Computed values

ZrTi2O6 [C2], neutral Zr-on-Ti antisite, 36-atom cell by r2SCAN meta-GGA → theoretical widest gap near the Fermi level 4.389 eV, theoretical gap between filled and empty levels 4.389 eV
B2 FeSi, Ge_Fe, substituted fraction x = 1/16 by rSCAN → density of states within about 0.4 eV of the Fermi level 0.571 states/eV per atom
LaAu2, (110) film, about 8 Å thick by r2SCAN meta-GGA → work function 3.3 eV
AgSr2, (101)-oriented film, approx. thickness 10 Å, La instead of the outermost Sr by HSE06 hybrid DFT → theoretical band gap 0.0 eV
Co3Si [Fm-3m], Al substituting for Si, 1 in 8 by HSE06 hybrid DFT → substitution energy -2.1 eV
AlGaMg4Pd2 [P-6m2], (11-20) slab, 6.6-Å-thick slab by BEEF-vdW → work function 4.2 eV
Cd4Hg2Se5Te [Cm] by PET-MAD-S 1.6 (machine-learned potential) → bulk modulus 45 GPa
Ti4Ni7Ge6 [Im-3m] by DFT-LDA → density of states within about 0.4 eV of the Fermi level 0.894 states/eV per atom
CrRh2Se4 [P-1] by EV93 → density of states within about 0.4 eV of the Fermi level 0.412 states/eV per atom, largest spin moment on one atom 3.191 μB
La6S8Y [I4/mmm], Va_S⁰ (5-fold site), 30-atom simulation cell, with respect to the elemental phases by BEEF-vdW (remark: doubtful: it includes the strain energy of another functional's geometry) → formation energy 4.9 eV
YScO3 [R-3] by r2SCAN+D3(BJ)-ATM → formation energy -3.9 eV per atom
Mg4STe3 [Pmm2], Va_Te⁰ (site 1 of 2), 32-atom supercell by HSE06 hybrid DFT → theoretical widest gap near the Fermi level 2.000 eV, theoretical gap between filled and empty levels 2.000 eV